PBEsol ΔSCF on r2SCAN+rVV10 geometries run on adsorbate-free W (110) facet, Cl atom (bonded to 3 W of the surface) of adsorbed atomic Cl, coverage 0.88 per nm² (remark: not checked against measurements) finished: core-level Cl 2p3/2 binding-energy shift (relative to Cl bonded to H in gaseous HCl, after adding the adsorbate-free surface's work function) = -2.81 eV
r²SCAN run on alpha-quartz SiO2 (space group P3221), Br on O's site finished: Bader charge of the Br atom (defect charge +1) = -0.71 e, Bader charge of the Br atom (defect charge 0) = -0.71 e, Bader charge of the Br atom (defect charge -1) = -0.72 e
r2SCAN+rVV10 run on one Li atom on free-standing pristine monolayer 1T-PtSe2, where it lands (remark: this method missed its lab check) finished: distance from the sheet's mid-plane = 2.76 Å
DD-r2SCAN run on HfZrO₄ (space group Pc, no. 7), Ga_Hf–V_O pair, an ordered alloy, in its lowest form at each charge (remark: its two charges lie on unlike sites or axes; not checked against measurements) finished: transition level above valence band (+1/-1) = 4.18 eV, pressure coefficient of the transition level's height above the valence band (+1/-1) = 13 meV/GPa, pressure coefficient of the transition level's depth below the conduction band (+1/-1) = 1 meV/GPa
PBEsol run on Mg solute at the (10-12)[1-210] symmetrical tilt grain boundary in hcp Ru, one solute atom per 0.69 nm² (remark: the same calculation in r2SCAN missed its lab check) finished: segregation energy from a substitutional site in bulk Ru (negative if bound) (most stable site) = -0.62 eV
PBEsol (partly with r2SCAN force constants) + T-matrix and Boltzmann transport run on zinc-blende InAs (space group F-43m), Se on As's site, charge +1, no free-carrier scattering, 1e20 defects/cm³ (remark: the same calculation in r2SCAN missed its lab check on dopants that give free carriers; the defect's scattering is probably a little low; the host's gap nearly or wholly closes in this functional) finished: lattice thermal conductivity at 300 K (with only the defect's force-constant change) = 18.1 W/(m K)
scalar-relativistic Hartree-Fock run on two-atom system of uncharged Nb and La in free space, lowest electronic state found, relative to the separate atoms (remark: not checked against measurements) finished: interaction energy (0.8 Å apart) = 649.3 eV, interaction energy (0.9 Å apart) = 415.7 eV, interaction energy (1 Å apart) = 274.0 eV, interaction energy (1.1 Å apart) = 181.1 eV, interaction energy (1.2 Å apart) = 120.8 eV, interaction energy (1.3 Å apart) = 80.32 eV
HSE06 run on beta-Ga₂O₃ (space group C2/m, no. 12), N_O–N_O pair, charge -1, spin 1/2, on the O site with 3 Ga at a mean 1.87 Å and the O site with 3 Ga at a mean 1.87 Å, about C2h symmetry, nucleus: O with 3 Ga at 1.83 to 1.97 Å, 2.95 Å from the atom with the most spin, mean of 4 alike (remark: this charge is never the stable one) finished: principal ¹⁷O hyperfine value (smallest in size) = -0.02 MHz, principal ¹⁷O hyperfine value (middle in size) = -0.05 MHz, principal ¹⁷O hyperfine value (largest in size) = -3.05 MHz, core-polarization part of the isotropic ¹⁷O hyperfine coupling = 0.63 MHz